Q: What does PBEsol give for FeCo(0 1 0) (space group Imma) (7.9 Å thick)?
A: The magnetic moment per atom is 2.22 μB/atom.

Task: estimate the PBE result for CrLiF$_4$ (space group P2/m).
Answer: magnetic moment per atom 0.50 μB/atom

Q: What does r²SCAN give for α-iron(III) oxide (remark: doubtful: the cells may be in different spin or electronic states, so their differences needn't come from the stated change)?
A: The magnetic moment per atom is 2.00 μB/atom.
Experimentally, it has a saturation moment per atom of 0.002 μB (α (hematite), in a saturating field, along perpendicular to [111], weak ferromagnetic moment of canted antiferromagnet).

Task: estimate the PBE result for the (010) surface of Fe3Co (space group Cmmm) (8.1 Å film).
Answer: magnetic moment per atom 2.41 μB/atom

Q: What does r²SCAN give for a film with its surfaces parallel to the (10$\bar{1}$1) planes of Ni$_3$S$_2$ (trinickel disulfide) (thickness of about 8 Å, with substitution of the outermost Ni by Cr) (remark: doubtful)?
A: The magnetic moment per atom is 0.53 μB/atom.

Q: What does LDA give for Heusler SnRh$_2$Mn(1 1 0) (space group Fm$\bar{3}$m) (6.6 Å thick)?
A: The magnetic moment per atom is 1.08 μB/atom.

Q: What does PBE+D3(BJ) give for WTiNaO$_4$ (space group P3m1)?
A: The magnetic moment per atom is 0.10 μB/atom.

Task: estimate the PBE result for CuCo(11$\bar{2}$0) (space group P$\bar{6}$m2) (6.2 Å thick).
Answer: magnetic moment per atom 0.88 μB/atom

Task: estimate the PBE+U result for CrF2 (space group P21/c).
Answer: magnetic moment per atom 1.33 μB/atom

Task: estimate the PBE result for PdPtFe$_2$(1 1 0) (space group Pmmm) (4.3 Å thick).
Answer: magnetic moment per atom 1.72 μB/atom

Task: estimate the PBEsol result for SnCuO$_2$(1 0 0) (space group I4mm) (3.8 Å thick).
Answer: magnetic moment per atom 0.00 μB/atom

Q: What does AM05 give for K2ReICl5 (space group I4mm)?
A: The magnetic moment per atom is 0.33 μB/atom.

Task: estimate the PBE result for PbZnMnTi(1 1 0) (space group Pmm2) (9.4 Å thick) (remark: doubtful).
Answer: magnetic moment per atom 0.58 μB/atom

Task: estimate the PBE result for Ti5NiBPb2 (space group Amm2).
Answer: magnetic moment per atom 0.23 μB/atom

Q: What does PBE give for fcc nickel(1 1 0) (11.2 Å thick)?
A: The magnetic moment per atom is 0.67 μB/atom.

Task: estimate the PBEsol result for a sheet of TiCrO2Cl2.
Answer: magnetic moment per atom 0.67 μB/atom

Task: estimate the PBE result for CuRh(11$\bar{2}$0) (space group P$\bar{6}$m2) (8.0 Å thick) (remark: doubtful).
Answer: magnetic moment per atom 0.00 μB/atom

Task: estimate the PBEsol+U result for the (001) surface of CuZn2As2O8 (space group P-1) (18.8 Å film).
Answer: magnetic moment per atom 0.08 μB/atom

Task: estimate the HSE06 result for siderite (ferrous carbonate).
Answer: magnetic moment per atom 0.80 μB/atom

Q: What does PBEsol give for a (001) film of Co2Ni2Cu (about 12 Å thick (on the ordered crystal's own axes))?
A: The magnetic moment per atom is 0.93 μB/atom.

Task: estimate the PBEsol result for MnS (manganese(II) sulfide) (space group Fm$\bar{3}$m).
Answer: magnetic moment per atom 1.83 μB/atom

Q: What does PBEsol give for the (1 1 0) face of CrTaO$_4$ (chromium tantalate) (space group I4$_1$md) (4.7 Å thick)?
A: The magnetic moment per atom is 0.50 μB/atom.

Q: What does WC give for Mn$_2$PtNi (space group I4/mmm) (remark: not the ground state)?
A: The magnetic moment per atom is 2.18 μB/atom.

Q: What does PBE give for Ba2TiVS6 (space group P-3m1)?
A: The magnetic moment per atom is 0.02 μB/atom.

Task: estimate the LDA result for the (110) surface of FeCoNi2 (space group Pmmm) (4.0 Å film).
Answer: magnetic moment per atom 1.40 μB/atom

Task: estimate the PBE result for the (001) surface of orthorhombic MnP (space group Pnma) (5.8 Å film).
Answer: magnetic moment per atom 1.04 μB/atom

Task: estimate the PBEsol result for Sb2ScFeO6 (space group R3m) (remark: not the ground state).
Answer: magnetic moment per atom 0.50 μB/atom

Task: estimate the PBE result for a film with its surfaces parallel to the (111) planes of FeNi$_3$ (thickness of about 10 Å, with substitution of the outermost Ni by Pd).
Answer: magnetic moment per atom 1.11 μB/atom

Task: estimate the rev-vdW-DF2 result for a 2D sheet of BiFeSbTe$_4$ (space group R3m) (1 layer thick).
Answer: magnetic moment per atom 0.56 μB/atom

Task: estimate the LDA result for SnVS$_4$ (space group P2/m).
Answer: magnetic moment per atom 0.09 μB/atom

Task: estimate the PBE result for SnMn$_3$(0001) (space group P6$_3$/mmc) (4.3 Å thick).
Answer: magnetic moment per atom 2.53 μB/atom

Task: estimate the PBE+D3(BJ) result for CdI2-type vanadium ditelluride.
Answer: magnetic moment per atom 0.25 μB/atom